crystal, case, method, remark, result
MoO((CH3)3CN)* → Mo((CH3)3CN)* + O* on Mo(321), -, harmonic transition-state theory on optB88-vdW//rev-vdW-DF2, the same calculation in rev-vdW-DF2 missed its lab check on barriers, "log10 of the forward rate constant in s⁻¹ (200 °C) 3.7; log10 of the forward rate constant in s⁻¹ (300 °C) 5.4; log10 of the forward rate constant in s⁻¹ (400 °C) 6.6; log10 of the backward rate constant in s⁻¹ (300 °C, per site at unit coverages) 6.0"
CNH2* dissociation to CNH* + H* at the (10-15) surface of ruthenium, -, harmonic transition-state theory on rev-vdW-DF2, this method missed its lab check on barriers, "log10 of the forward rate constant in s⁻¹ (200 °C) 6.0; log10 of the forward rate constant in s⁻¹ (300 °C) 7.3; log10 of the forward rate constant in s⁻¹ (400 °C) 8.2; log10 of the backward rate constant in s⁻¹ (300 °C, per site at unit coverages) -0.2"
SiI2CH2CHCH2* → CH2CHCH2* + SiI2* on Si-terminated CoSi2(111), -, harmonic transition-state theory on RPBE//rev-vdW-DF2, -, "log10 of the forward rate constant in s⁻¹ (200 °C) 8.9; log10 of the forward rate constant in s⁻¹ (300 °C) 9.8; log10 of the forward rate constant in s⁻¹ (400 °C) 10.4; log10 of the backward rate constant in s⁻¹ (300 °C, per site at unit coverages) 9.4"
bond-breaking step that turns adsorbed CH3N(C)CH2CH2NC into adsorbed CH3N(C)CH2CHNC plus hydrogen adatom on Al/Co-terminated CoAl(110), -, harmonic transition-state theory on rev-vdW-DF2, this method missed its lab check on barriers, "log10 of the forward rate constant in s⁻¹ (200 °C) 1.1; log10 of the forward rate constant in s⁻¹ (300 °C) 3.2; log10 of the forward rate constant in s⁻¹ (400 °C) 4.8; log10 of the backward rate constant in s⁻¹ (300 °C, per site at unit coverages) 2.2"
dissociative step CoH → Co + H with all species adsorbed on Co/Si-terminated CoSi(100), -, harmonic transition-state theory on rev-vdW-DF2, this method missed its lab check on barriers, log10 of the forward rate constant in s⁻¹ (200 °C) 8.7; log10 of the forward rate constant in s⁻¹ (300 °C) 9.5; log10 of the forward rate constant in s⁻¹ (400 °C) 10.2
"reaction HCHO(a) → CH2(a) + O(a) on PtSi(011), Si termination, b < a < c axis convention", -, harmonic transition-state theory on optB88-vdW//rev-vdW-DF2, the same calculation in rev-vdW-DF2 missed its lab check on barriers, log10 of the forward rate constant in s⁻¹ (200 °C) 3.1; log10 of the forward rate constant in s⁻¹ (300 °C) 5.0; log10 of the forward rate constant in s⁻¹ (400 °C) 6.3; log10 of the reaction probability per collision from the gas (300 °C) 0.0
SiBr3* dissociation to SiBr2* + Br* at the (110) surface of tungsten, -, harmonic transition-state theory on optB88-vdW//rev-vdW-DF2, the same calculation in rev-vdW-DF2 missed its lab check on barriers; a reactant or product has no intact minimum; further bonds break past the saddle, log10 of the forward rate constant in s⁻¹ (200 °C) 12.0; log10 of the forward rate constant in s⁻¹ (300 °C) 12.1; log10 of the forward rate constant in s⁻¹ (400 °C) 12.1
the reaction cyclo[CH(SiCl2)CHCHCHCH]* → cyclo[CH(SiCl)CHCHCHCH]* + Cl* on Si-terminated MnP-type RhSi(011) (axes b < a < c), -, harmonic transition-state theory on RPBE//rev-vdW-DF2, -, "log10 of the forward rate constant in s⁻¹ (200 °C) 9.6; log10 of the forward rate constant in s⁻¹ (300 °C) 10.2; log10 of the forward rate constant in s⁻¹ (400 °C) 10.6; log10 of the backward rate constant in s⁻¹ (300 °C, per site at unit coverages) 8.9"
reaction Pt(MeCp)(CH3)* → Pt(CH3)* + (MeCp)* on Pt(111), -, harmonic transition-state theory on RPBE//rev-vdW-DF2, -, "log10 of the forward rate constant in s⁻¹ (200 °C) 7.6; log10 of the forward rate constant in s⁻¹ (300 °C) 8.6; log10 of the forward rate constant in s⁻¹ (400 °C) 9.3; log10 of the backward rate constant in s⁻¹ (300 °C, per site at unit coverages) 6.3"
scission of surface-bound HCOOH into surface-bound HCO and OH on Ir(111), -, harmonic transition-state theory on rev-vdW-DF2, this method missed its lab check on barriers, "log10 of the forward rate constant in s⁻¹ (200 °C) 7.9; log10 of the forward rate constant in s⁻¹ (300 °C) 8.6; log10 of the forward rate constant in s⁻¹ (400 °C) 9.0; log10 of the backward rate constant in s⁻¹ (300 °C, per site at unit coverages) 10.0; log10 of the reaction probability per collision from the gas (300 °C) -1.9"
the reaction CCHCHCHCCH2CH2CO* → CCHCHCHCCHCH2CO* + H* on Rh(211), -, harmonic transition-state theory on r²SCAN+rVV10//rev-vdW-DF2, the same calculation in rev-vdW-DF2 missed its lab check on barriers; the slab's lower magnetic state isn't used, "log10 of the forward rate constant in s⁻¹ (200 °C) 9.8; log10 of the forward rate constant in s⁻¹ (300 °C) 10.3; log10 of the forward rate constant in s⁻¹ (400 °C) 10.6; log10 of the backward rate constant in s⁻¹ (300 °C, per site at unit coverages) 5.4"
reaction hfac* → CF3C(O)CC(CF3)O* + H* on Al-terminated θ-CuAl2(001), hfac: hexafluoroacetylacetonate, harmonic transition-state theory on optB88-vdW//rev-vdW-DF2, the same calculation in rev-vdW-DF2 missed its lab check on barriers; the surface itself rearranges; the saddle has no imaginary mode on a rigid slab; a much lower path may exist, log10 of the forward rate constant in s⁻¹ (200 °C) -8.9; log10 of the forward rate constant in s⁻¹ (300 °C) -5.0; log10 of the forward rate constant in s⁻¹ (400 °C) -2.3
the reaction CH3C(CH2)CH2* → CH3C(CH)CH2* + H* on Al/Rh-terminated RhAl(110), -, harmonic transition-state theory on RPBE//rev-vdW-DF2, -, "log10 of the forward rate constant in s⁻¹ (200 °C) 4.6; log10 of the forward rate constant in s⁻¹ (300 °C) 6.1; log10 of the forward rate constant in s⁻¹ (400 °C) 7.1; log10 of the backward rate constant in s⁻¹ (300 °C, per site at unit coverages) 8.3"
cyclo[CH2CH2CH2CH2CH2CH2](a) → cyclo[CH2CH2CH2CH2CH2CH](a) + H(a) step on a RuAl(100) slab with Al termination, -, harmonic transition-state theory on RPBE//rev-vdW-DF2, "the reactant is unbound in this method, so this means little", log10 of the forward rate constant in s⁻¹ (200 °C) -4.1; log10 of the forward rate constant in s⁻¹ (300 °C) -1.3; log10 of the forward rate constant in s⁻¹ (400 °C) 0.7
the reaction MoO(NH2)* → Mo(NH2)* + O* on Mo/N-terminated β-Mo2N(001), -, harmonic transition-state theory on r²SCAN+rVV10//rev-vdW-DF2, the same calculation in rev-vdW-DF2 missed its lab check on barriers, "log10 of the forward rate constant in s⁻¹ (200 °C) -6.3; log10 of the forward rate constant in s⁻¹ (300 °C) -2.9; log10 of the forward rate constant in s⁻¹ (400 °C) -0.5; log10 of the backward rate constant in s⁻¹ (300 °C, per site at unit coverages) 10.3"
bond-breaking step that turns adsorbed CH3CH(CH3)NCH2 into adsorbed CH3CH(CH3)NCH plus hydrogen adatom on Al/Ni-terminated NiAl(110), -, harmonic transition-state theory on rev-vdW-DF2, this method missed its lab check on barriers, "log10 of the forward rate constant in s⁻¹ (200 °C) 9.9; log10 of the forward rate constant in s⁻¹ (300 °C) 10.5; log10 of the forward rate constant in s⁻¹ (400 °C) 10.9; log10 of the backward rate constant in s⁻¹ (300 °C, per site at unit coverages) 7.8; log10 of the reaction probability per collision from the gas (300 °C) 0.0"
dissociation of Ta(NH)F2* into Ta(NH)F* and F* on N-terminated ε-TaN(10-11), -, harmonic transition-state theory on rev-vdW-DF2, this method missed its lab check on barriers; an earlier saddle may be higher, "log10 of the forward rate constant in s⁻¹ (200 °C) 6.5; log10 of the forward rate constant in s⁻¹ (300 °C) 7.7; log10 of the forward rate constant in s⁻¹ (400 °C) 8.5; log10 of the backward rate constant in s⁻¹ (300 °C, per site at unit coverages) 5.5"
"Al3Ti(110), Al-terminated: cyclo[CCCCHCHCH]* → CCHCHCHCC*", -, harmonic transition-state theory on RPBE//rev-vdW-DF2, the saddle has no imaginary mode on a rigid slab, log10 of the forward rate constant in s⁻¹ (200 °C) -0.8; log10 of the forward rate constant in s⁻¹ (300 °C) 1.6; log10 of the forward rate constant in s⁻¹ (400 °C) 3.3; log10 of the backward rate constant in s⁻¹ (300 °C) 9.2
the reaction SiBrI3* → SiI3* + Br* on Si-terminated C54-TiSi2(111), -, harmonic transition-state theory on r²SCAN+rVV10//rev-vdW-DF2, "the same calculation in rev-vdW-DF2 missed its lab check on barriers; only an estimate, as no saddle converged", "log10 of the forward rate constant in s⁻¹ (200 °C) 9.5; log10 of the forward rate constant in s⁻¹ (300 °C) 10.1; log10 of the forward rate constant in s⁻¹ (400 °C) 10.4; log10 of the backward rate constant in s⁻¹ (300 °C, per site at unit coverages) 0.4; log10 of the reaction probability per collision from the gas (300 °C) -1.7"
CF3C(O)CC(O)CF2O* dissociation to CF3C(O)CC(O)CFO* + F* at the (111) surface of copper, -, harmonic transition-state theory on rev-vdW-DF2, this method missed its lab check on barriers, "log10 of the forward rate constant in s⁻¹ (200 °C) 10.3; log10 of the forward rate constant in s⁻¹ (300 °C) 10.7; log10 of the forward rate constant in s⁻¹ (400 °C) 11.0; log10 of the backward rate constant in s⁻¹ (300 °C, per site at unit coverages) 5.6"
Al(N(CH3)2)2(ad) → Al(N(CH3)2)(ad) + N(CH3)2(ad) on IrAl(110) (Al/Ir-terminated), -, harmonic transition-state theory on RPBE//rev-vdW-DF2, -, "log10 of the forward rate constant in s⁻¹ (200 °C) 5.7; log10 of the forward rate constant in s⁻¹ (300 °C) 7.2; log10 of the forward rate constant in s⁻¹ (400 °C) 8.2; log10 of the backward rate constant in s⁻¹ (300 °C, per site at unit coverages) 8.4"
the reaction CH3CH(CH2)NC(CH2)NC(CH3)CH3* → CH3CH(CH2)NC(CH2)N* + CH3CCH3* on Ni/Si-terminated NiSi(111), -, harmonic transition-state theory on RPBE//rev-vdW-DF2, the surface itself rearranges, log10 of the forward rate constant in s⁻¹ (200 °C) 8.9; log10 of the forward rate constant in s⁻¹ (300 °C) 10.0; log10 of the forward rate constant in s⁻¹ (400 °C) 10.8
the reaction CHCO* → CH* + CO* on Co(0001), -, harmonic transition-state theory on optB88-vdW//rev-vdW-DF2, the same calculation in rev-vdW-DF2 missed its lab check on barriers, "log10 of the forward rate constant in s⁻¹ (200 °C) 9.1; log10 of the forward rate constant in s⁻¹ (300 °C) 9.8; log10 of the forward rate constant in s⁻¹ (400 °C) 10.3; log10 of the backward rate constant in s⁻¹ (300 °C, per site at unit coverages) 4.2"
Mo(OH)* → MoO* + H* on the Si-terminated tetragonal MoSi2(112) surface, -, harmonic transition-state theory on r²SCAN+rVV10//rev-vdW-DF2, the same calculation in rev-vdW-DF2 missed its lab check on barriers, "log10 of the forward rate constant in s⁻¹ (200 °C) -1.8; log10 of the forward rate constant in s⁻¹ (300 °C) 0.7; log10 of the forward rate constant in s⁻¹ (400 °C) 2.4; log10 of the backward rate constant in s⁻¹ (300 °C, per site at unit coverages) -2.3"